1. NbTi$_{2}$Mo$_{3}$ (space group Amm2, #38): DFT-PBEsol K$_{0}$ 193 GPa
2. CoPdZn$_{2}$N (space group P4/mmm, #123): MACE-MPA-0 (machine-learned potential) volume 12 A^3/atom
3. ordered Cs$_{0.5}$K$_{0.5}$CaP (space group P4mm, #99): PET-OMAD-S+D3(BJ) (machine-learned potential) K$_{0}$ 27 GPa
4. Sn$_{2}$PtS$_{3}$Te$_{3}$ (space group P3m1, #156): r2SCAN+rVV10 formation energy per atom -0.3 eV per atom